Simulation summary

| crystal | system | functional | remark | result |
|---|---|---|---|---|
| hydroxylated monoclinic ZrO₂(1̄11) with 4.5 bridging OH nm⁻² | MoO2Cl2 adsorbed on a full inhibitor layer of butanethiol (bound by BuSH + OH* → C4H9S* + H2O; 3.0 per nm²), less one molecule per cell,, 1.33 nm² surface unit cell | transition-state theory on r2SCAN+rVV10 | not checked against measurements; with estimated vibrations | Arrhenius activation energy of molecular desorption at 400 °C 2.31 eV; log10 of the prefactor of molecular desorption in s⁻¹ at 400 °C 18.7; log10 of the rate coefficient for molecular desorption in s⁻¹ at 250 °C -3.6; log10 of the rate coefficient for molecular desorption in s⁻¹ at 400 °C 1.4; log10 of the rate coefficient for molecular desorption in s⁻¹ at 550 °C 4.5 |
| Hf solute atom at the Σ3 (111) symmetric tilt grain boundary about [11̄0] in fcc Cu | lowest-energy site, one solute atom per 0.66 nm² | r2SCAN meta-GGA | - | distance from the Hf solute to the nearest Cu atom 2.61 Å; QTAIM charge of the Hf solute 1.55 e; V_Voronoi of the Hf solute 12.7 Å3 |
| F occupying the oxygen site in a-Ga₂O₃ | at the position of a host O atom formerly bound to Ga (1.82 Å), Ga (1.91 Å) and Ga (1.95 Å) | HISS | a learned potential made the glass; not checked against measurements; one site in one model | V_O filling energy per ½F₂ (charge 0 vacant, +1 occupied, εF at the CBM, negative if energy is released) -3.85 eV; V_O filling energy per ½F₂ (charge +2 vacant, +1 occupied, εF at the CBM, negative if energy is released) -5.79 eV |
| amorphous Si2N2O | reaction Si-N + HF → Si-F + H-N of one molecule with one Si-N bond, mean over 3 typical bonds | r2SCAN on r2SCAN+rVV10 geometries | barely checked against measurements; a learned potential made the glass; probably about 0.2 eV too low, to judge by coupled cluster on molecules; many such bonds gave no path; at some sites the attacked bond doesn't fully break | transition state energy ETS (referenced to the free gas and pristine glass) 1.59 eV; reaction barrier measured from the molecule's most stable state beside the bond 1.86 eV |
| [Ce(H₃SiO₄)(OH)(H₂O)₆]⁺(aq) | square antiprismatic, doublet, ligand bound by 1 O, protonated at O ×3; ligand, in any protonation state: silicate | B3LYP-D4/C-PCM with 12 explicit outer waters | - | mean coordination bond length ⟨Ce–O_lig⟩ 2.333 Å; mean Ce–OH bond distance 2.369 Å; mean cerium–oxygen distance for inner-sphere water ligands 2.691 Å; number of solute–H···OH₂ hydrogen bonds to the outer waters 12; total number of HBs accepted from the outer solvating waters 9 |
| model of the native oxide film on cobalt, wurtzite CoO(0001) with bridging OH at a surface density of 5.7 nm⁻² | reaction OH* + Hacac → acac* + H2O (Hacac = acetylacetone (enol)), 1.40 nm² surface unit cell | r2SCAN+rVV10 | - | zero-point energy difference between the transition state and the separated reactants 0.02 eV |
| a 5-layer stack of WS2 in AbA BcB CaC BcB CaC stacking | sites lettered from the bottom, anions in capitals | rev-vdW-DF2 | not checked against measurements | valence band edge referenced to the upper vacuum level -5.390 eV; EC − E_vac,top -4.313 eV |
| amorphous indium gallium zinc oxide with an atomic ratio of In:Ga:Zn = 4:1:1 | O atom (neighbours In at 2.02 Å (which has 5 O), In at 2.06 Å (6 O), In at 2.20 Å (6 O)), non-defective cell, melt-quench realization 1, spectrum broadened by 1 eV, photon energies calibrated using the experimental ZnO peak | r2SCAN with half a core hole | not checked against measurements; a learned potential made the glass | O K-edge absorption cross section at the 1st of 2 peaks 0.92 Mb; absolute height of the 2nd of 2 peaks in the oxygen K-edge absorption spectrum 0.98 Mb |